First-principles data

According to r2SCAN, B2FeNi (Amm2) (transition: Néel) has a share of their size that disordered spins keep of 97 %.